Simulation summary

Compound, Symmetry, System, Theory, Result, experiment
ordered Mg0.5Hg0.5Se, P3m1, -2.25% axial strain in the [1-100] direction, GW (G0W0 from PBE), "computed direct gap E_g,dir 0.774 eV", -
ordered InGa0.5Al0.5O3, P-6m2, -, RPBE, electron effective mass m* 0.24 m0, -
ScNbCS, R3m, -0.8% axial strain in the [0001] direction, r2SCAN, strain averaged over the two transverse directions 0.187 %, -
cubic diamond (C), -, P = 1.5 GPa, LDA, lattice parameter a 3.529 Å; density ρ 3.631 g/cm^3; mean nearest-neighbor separation 1.528 Å; mean distance d_avg of the 4 nearest atoms from the C site 1.528 Å, "C (diamond, Fd-3m) at ambient pressure: a = 3.57 Å (experimental reference value), density 3.52 g/cm³ (CVD)"